Calculated properties

Q: What does DFT-r2SCAN give for chalcopyrite CdSnSb<sub>2</sub>?
A: The density is 5.63 g/cm³, the energy above competing phases is -27 meV/atom, the cohesive energy is 2.45 eV/atom and the states at Fermi level is 0.00 per eV per atom.

Task: estimate the DFT-r2SCAN result for ordered BiTa<sub>0.0625</sub>Nb<sub>0.9375</sub>O<sub>4</sub> (No. 1).
Answer: energy of formation -2.29 eV/atom

Task: estimate the DFT-r2SCAN result for Pd<sub>17</sub>In<sub>4</sub>Se<sub>4</sub> (No. 87).
Answer: density 10.23 g/cm³, energy above competing phases 21 meV/atom, cohesive energy 4.01 eV/atom and states at Fermi level 0.48 per eV per atom

Q: What does DFT-r2SCAN give for the (10-10) face of SrBe<sub>3</sub>O<sub>4</sub> (No. 190)?
A: The surface energy is 1.29 J/m2.